Computed values

* B hopping along Si²⁺-N(for O)-Si⁴⁺ at a Si(001)/SiO2 interface, model A (across 21: Si-O-Si 148°): PET-MAD (a learned potential) ΔE of the hop 0.534 eV, E_mig 1.78 eV
* B hopping along O-Si⁴⁺-O in amorphous SiO2, model B (around 104: Si-O-Si 141° and 141°) at +8.0% strain: PET-MAD (a learned potential) ΔE of the hop 0.446 eV, E_mig 1.12 eV
* B hopping along Ge(for Si⁰)-Si³⁺-O at a Si(110)/SiO2 interface, model E (entry 1: Si-Si 2.34 Å, Si-O-Si 115°) at -1.0% strain with charge +1: PET-MAD (a learned potential) ΔE of the hop -1.15 eV, E_mig 0.204 eV
* C hopping along O-Si⁴⁺-O at a Si(001)/SiO2 interface, model A (around 30: Si-O-Si 161° and 154°): PET-MAD (a learned potential) ΔE of the hop -0.367 eV, E_mig 1.57 eV
* O migration along the O–Si⁴⁺–SiH₂ path (SiH₂ replacing O) at the Si(110)/SiO₂ interface (model D, around-type path 16, Si–O–Si angles 129° and 152°): PET-MAD (a learned potential) ΔE of the hop -5.28 eV, E_mig 0.482 eV
* As hopping along Si²⁺-CH2(for O)-Si⁴⁺ at a Si(001)/SiO2 interface, model A (across 21: Si-O-Si 148°): PET-MAD (a learned potential) ΔE of the hop 0.196 eV, E_mig 1.51 eV
* Al hopping along Si⁰-Si²⁺-O at a rough Si(001)/SiO2 interface (entry 8: Si-Si 2.30 Å, Si-O-Si 132°) at -1.5% strain with charge +2: hybrid DFT (HSE06) ΔE of the hop -0.528 eV, E_mig 1.14 eV
* O migration along the O-Si⁴⁺-O path in a-SiO₂ under +8.0% strain (model B, site 30, Si-O-Si angles 128° and 138°): HSE06 (VASP, on relaxed structures, cutoff ev: 600, fock grid: Normal) ΔE of the hop -2.91 eV, E_mig 1.34 eV
* Si(3+)→O→Si(4+) diffusion step of Ge (rough Si(001)/SiO₂ interface, across site 14, θ(Si-O-Si) = 141°): PET-MAD (a learned potential) ΔE of the hop 0.0294 eV, E_mig 0.847 eV
* C hopping along CH2(for O)-Si⁴⁺-CH2(for O) at a Si(110)/SiO2 interface, model D (around 25: Si-O-Si 141° and 127°) at +0.3% strain: PET-MAD (a learned potential) ΔE of the hop 0.863 eV, E_mig 5.02 eV
* Si(001)/SiO₂ interface model A with C migrating along NH-Si(IV)-O around site 2 (NH substituted for one O, Si-O-Si angles 118° and 139°): PET-MAD (a learned potential) ΔE of the hop 1.42 eV, E_mig 2.00 eV
* S-Si(IV)-S migration path for Pd in amorphous SiO₂ with both O replaced by S (model A, around site no. 30, θ(Si-O-Si) = 127° and 132°): PET-MAD (a learned potential, repeats: 2x2x1) ΔE of the hop 0.0444 eV, E_mig 0.193 eV
* Sb hopping along Si²⁺-Si³⁺-O at a Si(001)/SiO2 interface, model B (entry 6: Si-Si 2.32 Å, Si-O-Si 137°): PET-MAD (a learned potential) ΔE of the hop 0.950 eV, E_mig 0.95 eV
* N hopping along O-Si⁴⁺-O at a Si(001)/SiO2 interface, model B (around 10: Si-O-Si 137° and 121°) at +6.0% strain: PET-MAD (a learned potential) ΔE of the hop 0.767 eV, E_mig 1.57 eV
* O–Si(IV)–O migration pathway of beryllium at the interface between Si(001) and SiO₂ (structure B strained by +5.0%, around site 6, Si–O–Si bridges of 128° and 131°): PET-MAD (a learned potential) ΔE of the hop 0.190 eV, E_mig 2.10 eV
* elementary aluminum diffusion step along Ge–O–Si⁴⁺ at the interface of SiO₂ with Si(111) (model A, strained by +0.7%, substitutional germanium at a Si³⁺ position, crossing bridge 40 with a Si–O–Si bond angle of 159 degrees): PET-MAD (a learned potential) ΔE of the hop 1.56 eV, E_mig 1.97 eV
* C diffusion along Si⁴⁺–N_O–Si⁴⁺ in a-SiO₂ (model G, crossing 21, ∠Si–O–Si = 130°): PET-MAD (a learned potential) ΔE of the hop -0.0251 eV, E_mig 1.39 eV
* O migrating along Ge-CH₂-Si⁴⁺ (Ge substituting for Si⁴⁺ and CH₂ for O) in amorphous SiO₂ (model B, across 1, Si-O-Si bond angle 114°) under -2.1% strain: HSE06 (VASP, on relaxed structures) ΔE of the hop -0.611 eV, E_mig 0.0247 eV
* Si hopping along Si²⁺-O-C(for Si⁴⁺) at a Si(001)/SiO2 interface, model B (across 20: Si-O-Si 149°) at +1.4% strain: PET-MAD (a learned potential) ΔE of the hop -0.609 eV, E_mig 0.419 eV
* S hopping along O-Si⁴⁺-CH2(for O) in amorphous SiO2 with an oxygen vacancy (around 128: Si-O-Si 166° and 131°): PET-MAD (a learned potential) ΔE of the hop -2.16 eV, E_mig 1.73 eV
* N hopping along O-Si⁴⁺-S(for O) in amorphous SiO2, model A (around 79: Si-O-Si 137° and 138°) at -3.0% strain: r2SCAN (CP2K, on a learned potential's structure) ΔE of the hop -1.96 eV, E_mig 1.52 eV
* Ga jump along O-Sc-O, with Sc replacing Si⁴⁺, at the model C Si(110)/SiO₂ interface (around site 30, ∠Si-O-Si = 156° and 147°): PET-MAD (a learned potential) ΔE of the hop 0.0482 eV, E_mig 1.85 eV